Computed values

1. corundum (Al2O3), H_i–N_O, charge -1, spin 1/2, about C1 symmetry, nucleus: O with 4 Al at 1.87 to 1.99 Å and 1 H at 2.04 Å, 2.04 Å from the atom with the most spin: r2SCAN on HSE06 geometries (remark: this charge is never the stable one) e²qQ/h for ¹⁷O 2.17 MHz, Voronoi spin population of the atom 0.052 electrons
2. α-quartz SiO2, V_O–Zr_Si, charge -1, spin 1/2, about C1 symmetry, nucleus: O with 1 Si at 1.58 Å and 1 Zr at 2.01 Å, 2.01 Å from the atom with the most spin: r2SCAN on HSE06 geometries e²qQ/h for ¹⁷O -2.20 MHz, Voronoi spin population of the atom 0.049 electrons
3. polar orthorhombic HfO2 in Pca21, orthorhombic, point defect Al_Hf, charge +1, spin 1, about C1 symmetry, nucleus: O with 1 Al at 1.94 Å and 3 Hf at 2.14 to 2.39 Å, 2.68 Å from the atom with the most spin: HSE06 (remark: a lower, rearranged state exists; the electron may be partly the host's own; the sign means little, as η is near 1) e²qQ/h for ¹⁷O -1.25 MHz, quadrupolar asymmetry parameter ηQ 0.98
4. monoclinic ZrO2 in P21/c, monoclinic, point defect V_O, charge -1, spin 1/2, on the O site with 4 Zr at a mean 2.21 Å, about C1 symmetry, nucleus: O with 4 Zr at 2.13 to 2.30 Å, 3.94 Å from the atom with the most spin: r2SCAN on HSE06 geometries e²qQ/h for ¹⁷O -1.31 MHz, Voronoi spin population of the atom 0.044 electrons
5. monoclinic ZnGaInO4 in P2/m, monoclinic, O_i–Ga_Zn, Ga and Zn ordered in rows, charge 0, spin 1/2, about C1 symmetry, nucleus: O with 2 Ga at 1.81 to 1.88 Å, part of the defect and with the most spin: r2SCAN on HSE06 geometries (remark: this charge is never the stable one; the sign means little, as η is near 1) e²qQ/h for ¹⁷O -8.45 MHz
6. rutile (TiO2), point defect V_O, charge 0, spin 1, about C1 symmetry, nucleus: O with 3 Ti at 1.87 to 2.03 Å, 2.03 Å from the atom with the most spin, the lower in isotropic coupling's size of 2 such: DD-PBE0 on HSE06 geometries (remark: the sign means little, as η is near 1) e²qQ/h for ¹⁷O -1.21 MHz
7. wurtzite ZnO in P63mc, N on O's site next to a vacancy of Zn, charge +1, spin 1, about C1 symmetry, nucleus: O with 4 Zn at 1.94 to 1.98 Å, 3.34 Å from the atom with the most spin: r2SCAN on HSE06 geometries e²qQ/h for ¹⁷O -0.54 MHz, Voronoi spin population of the atom 0.017 electrons
8. rutile GeO2 in P42/mnm, vacancy of Ge, charge -2, spin 1, about Ci symmetry, nucleus: O with 2 Ge at 1.90 Å, with the most spin, mean of 2 alike: PBEsol on HSE06 geometries (remark: the sign means little, as η is near 1) e²qQ/h for ¹⁷O -7.02 MHz